[r2SCAN] Pd8Te2Se (space group C2/m): field gradient Vzz (Te) = 5.51 ×10²¹ V/m², field gradient's asymmetry (Te) = 0.30, field gradient Vzz (Se) = -12.6 ×10²¹ V/m², field gradient's asymmetry (Se) = 0.12
[r2SCAN] Ca2AlSbO6 (space group P21/c): elastic constant (C44) = 134 GPa, elastic constant (C55) = 118 GPa, elastic constant (C66) = 89.9 GPa, elastic constant (C15) = 6.6 GPa, elastic constant (C25) = 6.5 GPa, elastic constant (C35) = -10.8 GPa
[r²SCAN+U shifted to the HSE06 gap] CoGeF6 (space group R-3): refractive index at long wavelengths = 1.48, electronic permittivity = 2.19, refractive index at 589 nm = 1.49, birefringence at long wavelengths = 0.002, birefringence at 589 nm = 0.001, Abbe number = 80
[r2SCAN] Cu4AgZn2 (space group Immm): plasma frequency = 7.58 eV, rms Fermi velocity = 10.2 ×10⁵ m/s, resistivity times mean free path = 9.07 ×10⁻¹⁶ Ω m², lowest plasma frequency = 6.33 eV, highest plasma frequency = 8.38 eV, resistivity times mean free path along best axis = 7.56 ×10⁻¹⁶ Ω m²